Compound; Space group; System; Theory; Result; observed
Ge4SSe2Te; Pm; Pm atomic arrangement with 22% mixed pairs; r2SCAN; calculated band gap 0.9 eV; -
Pt5Pd3Si8; Pm; under 4.5 GPa pressure; LAK; density of states within about 0.4 eV of the Fermi level 0.227 states/eV per atom; -
zinc-blende AlP; -; [110], [001] shear strain component = +3.38%; PBE0; calculated band gap 2.7 eV; unstrained AlP (F-43m): band gap 2.43 eV
ZrNbO4; P4/mmm; -; PBEsol; density of states within about 0.2 eV of the Fermi level 0.742 states/eV per atom; -